Simulation summary

r2SCAN meta-GGA run on amorphous InGaZnO4, Zn atom (bonded to 5 O; 3.22 Å from the defect) at interstitial H (charge -1; as H on metal; nearest metals In at 2.1 Å, In at 2.1 Å, Zn at 2.7 Å, Ga at 2.7 Å and In at 2.7 Å) (remark: such values missed their lab check; a learned potential made the glass; usually not the lowest form at this charge) finished: quadrupole coupling C_Q of ⁶⁷Zn = 16.6 MHz, field-gradient asymmetry η = 0.33